HSE06 predicts that a Fe₂CoPd₃(110) slab in No. 123 (5.6 Å film) (remark: doubtful: it includes the strain energy of another functional's geometry) has a surface formation energy of 1.48 J/m².

vdW-DF3-opt1 gives a Ta₅W(110) slab in No. 123 (9.2 Å film) (remark: doubtful: it includes the strain energy of another functional's geometry) a surface formation energy of 2.72 J/m².